| compound | system | theory | remark | infrared intensity I⊥ (per cell, field perpendicular to the surface plane) [km/mol] |
|---|---|---|---|---|
| α-cristobalite SiO2(101) with 4.9 single silanols per nm² | band of the symmetric C-H stretch of CH3 bonded to Si (3 modes per cell) at the reacting site after the step Hf-O-H* + SiMe3(NMe2) → Hf-O-SiMe3* + HNMe2 (earlier: HfCl4 binds at O-H and loses Cl as HCl, then H2O replaces the grafted group's Cl with OH, releasing HCl (three times)), 1.6 nm² cell | DFT (PBEsol) | not checked against measurements; another conformer than in r2SCAN+rVV10; a dipole slope is far from the other methods'; the product may have lower forms | 3.0 |